Calculated properties

crystal & symmetry & functional & remark & formation energy [eV per atom] & experiment \\
\hline
SrAg2PtGe & I4mm & PET-OMat-S (machine-learned potential) & - & -0.40 & - \\
indium chloride InCl & Cmcm, #63 & r²SCAN+rVV10 & - & -0.99 & InCl (P213): formation enthalpy -186.2 kJ/mol (298.15 K) \\
NbPd$_{4}$ intermetallic & I4/m, #87 & LAK & doubtful: it includes the strain energy of another functional's geometry & -0.24 & - \\
HfMn$_{3}$CuZn intermetallic & R3m, #160 & RPA@r²SCAN & - & -0.02 & - \\
HfTi3N4 & Pmmm & PET-OMAD-S (machine-learned potential) & - & -1.94 & - \\
V$_{7}$Pt intermetallic & I4/mmm, #139 & MS1 & - & -0.31 & - \\
Ni2GaAl & Fm-3m & hybrid DFT (HSE06) & doubtful: it includes the strain energy of another functional's geometry & -0.58 & - \\
Zr4B2TeSe & P-6m2 & hybrid DFT (HSE06) & - & -1.11 & - \\